rhombohedral Sr2BN2Br [#166], V_N^{0}, 24-atom cell, from the pure elements / MACE-MPA-0 (machine-learned potential) / energy of formation 3.32 eV
orthorhombic ScNb3Re2 [#44] / GGA-PBE / DOS near EF (about ±0.4 eV) 0.576 states/eV per atom